At the PBE0-D3(BJ) level, the gas-phase reaction La(mmp)3 → La(mmp)2 + mmp (mmp: 1-methoxy-2-methyl-2-propoxo) (remark: not checked against measurements; the functionals disagree widely) shows a DH_298 (bond dissociation enthalpy) of 496.1 kJ/mol and a reaction entropy at a temperature of 298 K and a pressure of 1 bar of 209 J/(mol K).

At the ωB97M(2)//PBE0-D3(BJ) level, the gas-phase reaction WF(OH)5 → W(OH)5 + F shows a DH_298 (bond dissociation enthalpy) of 432.9 kJ/mol.

According to ωB97M-V//PBE0-D3(BJ) in PySCF, the gas-phase reaction SeMe(NMe2) → SeMe + NMe2 (remark: not checked against measurements) has a DH_298 (bond dissociation enthalpy) of 199.7 kJ/mol.

At the ωB97M-V//PBE0-D3(BJ) level, the gas-phase reaction SiF3(acac) → SiF3 + acac (acac: acetylacetonato) (remark: not checked against measurements) shows a DH_298 (bond dissociation enthalpy) of 470.5 kJ/mol, a Gibbs free energy of reaction at 298 K and 1 bar of 407 kJ/mol, a Gibbs free energy of reaction at 500 K and 1 bar of 364 kJ/mol and a Gibbs free energy of reaction at 700 K and 1 bar of 320 kJ/mol.

According to ωB97M-V//PBE0-D3(BJ), the gas-phase reaction MoO2Cl2(NH2Me) → MoO2Cl2 + MeNH2 (remark: this method missed its lab check) has a DH_298 (bond dissociation enthalpy) of 85.1 kJ/mol, a Gibbs free energy of reaction at 298 K and 1 bar of 35 kJ/mol, a Gibbs free energy of reaction at 500 K and 1 bar of 1 kJ/mol and a Gibbs free energy of reaction at 700 K and 1 bar of -33 kJ/mol.

According to CCSD(T)//PBE0-D3(BJ), the gas-phase reaction Ru(CO)4(PMe3) → Ru(CO)4 + PMe3 has a DH_298 (bond dissociation enthalpy) of 188.1 kJ/mol.

According to PBE0-D3(BJ), the gas-phase reaction BMe2(OH) → BMe(OH) + Me (remark: not checked against measurements) has a DH_298 (bond dissociation enthalpy) of 420.4 kJ/mol and a reaction entropy at a temperature of 298 K and a pressure of 1 bar of 159 J/(mol K).

According to ωB97M(2)//PBE0-D3(BJ), the gas-phase reaction RhCp(CO)(PF3) → RhCp(CO) + PF3 (remark: not checked against measurements; a ground state's spin is unsure) has a DH_298 (bond dissociation enthalpy) of 246.3 kJ/mol.

According to CCSD(T)//PBE0-D3(BJ), the gas-phase reaction Mo(CO)5(NMe3) → Mo(CO)5 + NMe3 has a DH_298 (bond dissociation enthalpy) of 140.6 kJ/mol.

At the r²SCAN-D4//PBE0-D3(BJ) level, the gas-phase reaction YMe3 → YMe2 + Me (remark: not checked against measurements) shows a DH_298 (bond dissociation enthalpy) of 250.1 kJ/mol.

According to r²SCAN-D4//PBE0-D3(BJ), the gas-phase reaction TaCl4 → TaCl3 + Cl (remark: a ground state's spin is unsure) has a DH_298 (bond dissociation enthalpy) of 433.8 kJ/mol.

According to r²SCAN-D4//PBE0-D3(BJ), the gas-phase reaction Se(NHMe)2 → Se(NHMe) + NHMe (remark: not checked against measurements) has a DH_298 (bond dissociation enthalpy) of 187.5 kJ/mol.